Simulation summary

Calculations on Al$_2$GaSbAs$_2$ (I-4m2) (at 4 GPa) with PBE yield a lattice constant a of 4.096 Å, a lattice constant c of 17.36 Å, a density of 4.508 g/cm³, a mean distance to the nearest neighbour of 2.483 Å, a shortest distance from Sb to its first shell of neighbours of 2.600 Å and a longest distance from Sb to its first shell of neighbours of 2.600 Å.
Calculations on SbTaBi$_2$Cl$_2$ (P-6m2) with PBE+D3(BJ) yield a lattice constant a of 3.330 Å, a lattice constant c of 14.93 Å, a density of 9.167 g/cm³ and a mean distance to the nearest neighbour of 2.969 Å.
Calculations on ordered Hf$_{0.75}$Zr$_{0.25}$S$_2$ (I-42m) with SevenNet-l3i5 (machine-learned potential) yield an energy of formation of -1.33 eV/atom.
With PET-OMat-S (machine-learned potential), we obtain for Ga2AlAs3 (R3) (remark: without LO-TO splitting) a top optical phonon of 342 cm-1.